HSE predicts that Hf on Si's site near the interface of monoclinic HfO2(001) on amorphous SiO2 (a-SiO2 side, 0.9 Å from interface 2, site with 4 O nearest neighbors) (remark: one site in one model; this method missed its lab check) has a Fermi level above the monoclinic HfO2 VBM at which charge states 0 and -1 have equal formation energy of 5.59 eV, an energy of the monoclinic HfO2 CBM above the (0/-1) defect transition level of 0.09 eV, an Et − Ev (0/-1), a-SiO2 of 6.20 eV and a (0/-1) charge transition level below the CBM of amorphous SiO2 of 1.27 eV.